InGaZnO₄ in the amorphous state, In atom (bonded to 6 O; 3.63 Å from the defect) at interstitial H (charge +1; as a hydroxyl; nearest metals In at 2.6 Å, In at 2.7 Å, Ga at 3.0 Å, Ga at 3.0 Å and Zn at 3.4 Å); HSE06 on r2SCAN geometries (remark: such values missed their lab check, which had only other elements; a learned potential made the glass); ¹¹⁵In quadrupolar coupling constant C_Q: -127 MHz
amorphous mixed oxide of indium, gallium and zinc in the atomic proportions 1:1:2, In atom (bonded to 6 O; 3.99 Å from the defect) at an O vacancy (charge 0; the missing O was bonded to 1 Ga and 3 Zn; nearest metals Ga at 1.4 Å, Zn at 1.7 Å, Zn at 2.0 Å, Zn at 2.2 Å and In at 2.9 Å); r²SCAN (remark: such values missed their lab check, which had only other elements; a learned potential made the glass); ¹¹⁵In quadrupolar coupling constant C_Q: -127 MHz; electric field gradient asymmetry parameter: 0.67
amorphous mixed oxide of indium, gallium and zinc in the atomic proportions 5:1:6, In atom (bonded to 5 O; 3.77 Å from the defect) at interstitial H (charge -1; as a hydroxyl; nearest metals In at 2.5 Å, In at 2.6 Å, Zn at 2.6 Å, Zn at 2.7 Å and In at 2.9 Å); HSE06 on r2SCAN geometries (remark: such values missed their lab check, which had only other elements; a learned potential made the glass; it may ionize in a larger cell; metals trap two of the electrons, and in HSE06 such forms are almost never as stable as charge +1; includes a lasting rearrangement of the glass); ¹¹⁵In quadrupolar coupling constant C_Q: 277 MHz
amorphous mixed oxide of indium, gallium and zinc in the atomic proportions 2:2:1, In atom (bonded to 6 O; 3.86 Å from the defect) at interstitial H (charge -1; as H on metal; nearest metals In at 1.9 Å, In at 2.0 Å, Zn at 2.5 Å, Ga at 2.7 Å and Zn at 3.1 Å); r²SCAN (remark: such values missed their lab check, which had only other elements; a learned potential made the glass; usually not the lowest form at this charge; includes a lasting rearrangement of the glass); ¹¹⁵In quadrupolar coupling constant C_Q: -171 MHz; electric field gradient asymmetry parameter: 0.51
amorphous mixed oxide of indium, gallium and zinc in the atomic proportions 10:1:1, In atom (bonded to 5 O at 2.09 to 2.25 Å), sample 4, generated by quenching, no defect introduced; r2SCAN with semicore states (remark: such values missed their lab check, which had only other elements; a learned potential made the glass); ¹¹⁵In quadrupolar coupling constant C_Q: 380 MHz
amorphous In-Ga-Zn oxide (In:Ga:Zn = 4:1:1), In atom (bonded to 6 O; 2.79 Å from the defect) at interstitial H (charge -1; as a hydroxyl; nearest metals In at 2.6 Å, In at 2.6 Å, Zn at 2.7 Å, In at 2.8 Å and In at 2.8 Å); r²SCAN (remark: such values missed their lab check, which had only other elements; a learned potential made the glass; metals trap two of the electrons, and in HSE06 such forms are almost never as stable as charge +1); ¹¹⁵In quadrupolar coupling constant C_Q: -111 MHz; electric field gradient asymmetry parameter: 0.80
amorphous In-Zn mixed oxide with a molar In-to-Zn ratio of 5:1, In atom (bonded to 5 O; 3.48 Å from the defect) at interstitial H (charge +1; as a hydroxyl; nearest metals In at 2.6 Å, In at 2.7 Å, In at 2.7 Å, In at 2.8 Å and In at 3.0 Å); LAK on r2SCAN geometries (remark: such values missed their lab check, which had only other elements; a learned potential made the glass); ¹¹⁵In quadrupolar coupling constant C_Q: 133 MHz
amorphous mixed oxide of indium, gallium and zinc in the atomic proportions 1:3:2, In atom (with a share of the trapped electrons; neighbours O at 2.14, 2.20 and 2.23 Å; nearest metal Ga at 2.60 Å; 2.33 Å from the defect) at an O vacancy holding one H (charge -1; as H on metal; the missing O was bonded to 1 In, 1 Ga and 1 Zn; nearest metals Zn at 1.8 Å, In at 2.3 Å, Ga at 2.8 Å, Zn at 3.2 Å and Ga at 3.5 Å); LAK on r2SCAN geometries (remark: such values missed their lab check, which had only other elements; a learned potential made the glass; metals trap two of the electrons, and in HSE06 such forms are almost never as stable as charge +1; includes a lasting rearrangement of the glass); ¹¹⁵In quadrupolar coupling constant C_Q: -479 MHz; electric field gradient asymmetry parameter: 0.03